{"formula": "Ba2SrI6", "sg": "No. 189", "xc": "r²SCAN+D3(BJ)", "direction-averaged hole mass m_h (harmonic mean) [m₀]": 0.955}
{"formula": "CaInCl3", "sg": "No. 160", "xc": "LDA", "remark": "doubtful", "direction-averaged hole mass m_h (harmonic mean) [m₀]": 2.501}
{"formula": "Ag2TaNbO6", "sg": "No. 146", "xc": "r2SCAN", "direction-averaged hole mass m_h (harmonic mean) [m₀]": 1.858}
{"formula": "Mg2CdZnS4", "sg": "No. 8", "case": "at 1.5 GPa", "xc": "PBEsol", "direction-averaged hole mass m_h (harmonic mean) [m₀]": 0.481}
{"formula": "Mg6SSeTe4", "sg": "No. 156", "case": "+2.25% shear deformation between [0001] and [11-20]", "xc": "PBEsol", "direction-averaged hole mass m_h (harmonic mean) [m₀]": 0.551, "energy difference ΔE with respect to the unstrained lattice [meV per atom]": 0.497, "tangential stress [GPa]": 0.237}
{"formula": "Pb2SeS", "sg": "No. 115", "xc": "HSEsol", "remark": "doubtful", "direction-averaged hole mass m_h (harmonic mean) [m₀]": 0.535}
{"formula": "MgIn2SeSTe2", "sg": "No. 7", "xc": "PBEsol", "direction-averaged hole mass m_h (harmonic mean) [m₀]": 0.245, "ΔE relative to the P1 ordered structure (67% unlike pairs) [meV per atom]": 10.54}
{"formula": "Mg4ZnSe5", "sg": "No. 166", "xc": "LDA", "direction-averaged hole mass m_h (harmonic mean) [m₀]": 0.599}
{"formula": "Se", "sg": "C2/c", "xc": "rev-vdW-DF2", "direction-averaged hole mass m_h (harmonic mean) [m₀]": 0.912, "experimental value": "Se (trigonal, P3121): hole mass 1.4 m_e (density-of-states)"}
{"formula": "HfGeSi2O8", "sg": "No. 143", "case": "+0.8% (0001) biaxial strain", "xc": "PBEsol", "remark": "doubtful", "direction-averaged hole mass m_h (harmonic mean) [m₀]": 2.367}
{"formula": "Cu2NbVO6", "sg": "R3", "case": "-4.5% uniaxial strain along [0001]", "xc": "WC", "remark": "doubtful", "direction-averaged hole mass m_h (harmonic mean) [m₀]": 2.683}
{"formula": "C2H6N4Se2", "sg": "No. 14", "xc": "rev-vdW-DF2", "direction-averaged hole mass m_h (harmonic mean) [m₀]": 1.322}
{"formula": "Rb2GeClBr5", "sg": "No. 107", "case": "ε_biax = +2.4% in the (001) plane, all other strains zero", "xc": "PBEsol", "remark": "doubtful", "direction-averaged hole mass m_h (harmonic mean) [m₀]": 1.201}
{"formula": "BeO (beryllium monoxide)", "sg": "No. 136", "case": "uniaxial [100] strain of -3%, laterally clamped", "xc": "PBEsol", "direction-averaged hole mass m_h (harmonic mean) [m₀]": 2.218, "energy difference ΔE with respect to the unstrained lattice [meV per atom]": 7.265, "axial stress under uniaxial loading (tensile positive) [GPa]": -10.01}
{"formula": "BaP2O4H4", "sg": "No. 68", "case": "uniaxial [001] strain of +1%, laterally clamped", "xc": "r²SCAN+D4", "direction-averaged hole mass m_h (harmonic mean) [m₀]": 1.530}
{"formula": "Cd3ZnTe4", "sg": "No. 215", "xc": "PBEsol+D3", "direction-averaged hole mass m_h (harmonic mean) [m₀]": 0.150}
{"formula": "AsFCl2", "sg": "No. 8", "case": "at 2 GPa", "xc": "rev-vdW-DF2", "direction-averaged hole mass m_h (harmonic mean) [m₀]": 1.383}
{"formula": "Bi4S3Te3", "sg": "No. 8", "case": "ε_biax = +3% in the (0001) plane, all other strains zero", "xc": "r²SCAN+D3(BJ)", "direction-averaged hole mass m_h (harmonic mean) [m₀]": 0.882, "energy difference ΔE with respect to the unstrained lattice [meV per atom]": 16.67, "average in-plane stress (tensile positive) [GPa]": 2.801}
{"formula": "BaBe2ZnB2O6F2", "sg": "No. 147", "case": "at 2 GPa", "xc": "r2SCAN", "remark": "doubtful", "direction-averaged hole mass m_h (harmonic mean) [m₀]": 2.162}
{"formula": "Li2NbVS4", "sg": "P-6m2", "xc": "PBEsol", "direction-averaged hole mass m_h (harmonic mean) [m₀]": 0.827, "Hill-averaged shear modulus G_H [GPa]": 63.66, "Young's modulus (Voigt–Reuss–Hill average) [GPa]": 153.8, "elastic constant C11 [GPa]": 201.9, "elastic constant C12 [GPa]": 51.58}
{"formula": "YbAsO4 (ytterbium orthoarsenate)", "sg": "No. 141", "case": "uniaxially strained by +1.5% along [001]", "xc": "r2SCAN", "remark": "doubtful", "direction-averaged hole mass m_h (harmonic mean) [m₀]": 2.674}
{"formula": "H8NC3Cl", "sg": "No. 14", "case": "uniaxial [010] strain of +2.4%, laterally clamped", "xc": "r²SCAN+D3(BJ)-ATM", "direction-averaged hole mass m_h (harmonic mean) [m₀]": 3.124, "energy difference ΔE with respect to the unstrained lattice [meV per atom]": 0.410, "axial stress under uniaxial loading (tensile positive) [GPa]": 0.527}
{"formula": "LaYO2Te", "sg": "No. 107", "case": "-2.4% (001) biaxial strain", "xc": "PBEsol", "direction-averaged hole mass m_h (harmonic mean) [m₀]": 0.429, "energy difference ΔE with respect to the unstrained lattice [meV per atom]": 14.02, "average in-plane stress (tensile positive) [GPa]": -4.811}
{"formula": "Sc2AlGaN4", "sg": "No. 6", "case": "at 10 GPa", "xc": "r2SCAN", "direction-averaged hole mass m_h (harmonic mean) [m₀]": 0.463}
{"formula": "C18H12N4", "sg": "No. 2", "case": "at 1.5 GPa", "xc": "r²SCAN+D3(BJ)-ATM", "remark": "doubtful", "direction-averaged hole mass m_h (harmonic mean) [m₀]": 0.594}
{"formula": "C3H3BrN2S3", "sg": "No. 11", "xc": "rVV10", "direction-averaged hole mass m_h (harmonic mean) [m₀]": 2.378}
{"formula": "CdAl2O4", "sg": "Imma", "case": "+4.5% biaxial strain in the (001) plane, other dimensions held", "xc": "r²SCAN+SOC", "direction-averaged hole mass m_h (harmonic mean) [m₀]": 1.151, "energy difference ΔE with respect to the unstrained lattice [meV per atom]": 48.91, "average in-plane stress (tensile positive) [GPa]": 14.78}
{"formula": "SrBa4Se4S", "sg": "Immm", "xc": "r2SCAN", "direction-averaged hole mass m_h (harmonic mean) [m₀]": 0.541}
{"formula": "NiPbCl6", "sg": "No. 148", "xc": "EV93", "direction-averaged hole mass m_h (harmonic mean) [m₀]": 1.591}
{"formula": "MgCrGaO4", "sg": "No. 74", "xc": "BEEF-vdW", "remark": "not the ground state", "direction-averaged hole mass m_h (harmonic mean) [m₀]": 2.497, "maximum site-projected spin moment [μ_B]": 2.809}
{"formula": "Al4P3As", "sg": "No. 160", "xc": "r2SCAN", "direction-averaged hole mass m_h (harmonic mean) [m₀]": 0.362}
{"formula": "CaHfO3 (calcium hafnium oxide)", "sg": "No. 148", "xc": "HLE17", "remark": "doubtful", "direction-averaged hole mass m_h (harmonic mean) [m₀]": 2.714}